1T-vanadium(II) chloride by r2SCAN+U+rVV10 => conduction-band effective mass 6.20 m0
ZrSe2S (P21/m) by r2SCAN+rVV10 => conduction-band effective mass 0.44 m0
C11H20N2O3 (P1, no. 1) by r2SCAN+rVV10 => conduction-band effective mass 15.00 m0
YPSe2S2 (P-1, no. 2) by r2SCAN+rVV10 => conduction-band effective mass 0.93 m0
CuGe12Si16P3 (P1, no. 1) by r2SCAN => conduction-band effective mass 0.35 m0
Ge2Br3Cl (C2/m) by r2SCAN+rVV10 => conduction-band effective mass 0.48 m0
B2 sodium hydride by r2SCAN => conduction-band effective mass 0.46 m0
cadmium diarsenide (CdAs2) (I4122, no. 98) by r2SCAN+rVV10 => conduction-band effective mass 0.22 m0 [lab value: electron mass 0.2 m_e]